With rev-vdW-DF2, we obtain for the conversion of gaseous Ni(PF3)4 + SiCl4 + 2 H2 into solid NiSi and gaseous 4 PF3 + 4 HCl (remark: this method missed its lab check, putting depositions too far uphill) a reaction free energy with each gas at 1 bar (200 °C) of 0.50 eV, a reaction free energy with each gas at 1 bar (300 °C) of -0.14 eV and a reaction free energy with each gas at 1 bar (400 °C) of -0.78 eV. With rev-vdW-DF2, we obtain for the reaction Ni(PF3)4(g) + 1/2 [AlCl3]2(g) + 3/2 H2(g) → NiAl(s) + 4 PF3(g) + 3 HCl(g) (remark: this method missed its lab check, putting depositions too far uphill) a reaction free energy with each gas at 1 bar (300 °C) of 0.31 eV and a reaction free energy with each gas at 1 bar (400 °C) of -0.31 eV. Calculations on the reaction RuCl4(g) → 1/2 [RuCl4]2(g) with r²SCAN+rVV10//rev-vdW-DF2 (remark: this method missed its lab check, putting depositions too far uphill) yield a reaction free energy with each gas at 1 bar (300 °C) of -0.14 eV and a reaction free energy with each gas at 1 bar (400 °C) of -0.06 eV. Calculations on the reaction 1/2 [RhCl(CO)2]2(g) + 1/2 chd(g) → Rh(s) + 1/2 C6H6(g) + 2 CO(g) + HCl(g) (chd: 1,3-cyclohexadiene) with optB88-vdW//rev-vdW-DF2 (remark: this method missed its lab check, putting depositions too far uphill) yield a reaction free energy with each gas at 1 bar (200 °C) of -0.26 eV and a reaction free energy with each gas at 1 bar (300 °C) of -0.59 eV. Calculations on the reaction Sc(Me-amd)3(g) + 3 AlH3(N(CH3)3)(g) → Al3Sc(s) + 3 N(CH3)3(g) + 3 CH3CHNCH3(g) + 3 HCN(g) + 6 H2(g) (Me-amd: N,N'-dimethylacetamidinate) with optB88-vdW//rev-vdW-DF2 (remark: this method missed its lab check, putting depositions too far uphill) yield a reaction free energy with each gas at 1 bar (300 °C) of -0.76 eV. Calculations on the reaction 4 Al(C2H5)3(g) + TiCl4(g) → Ti(s) + 4 Al(C2H5)2Cl(g) + 4 C2H4(g) + 2 H2(g) with RPBE//rev-vdW-DF2 (remark: this method missed its lab check, putting depositions too far uphill) yield a reaction free energy with each gas at 1 bar (200 °C) of -0.61 eV and a reaction free energy with each gas at 1 bar (300 °C) of -1.27 eV.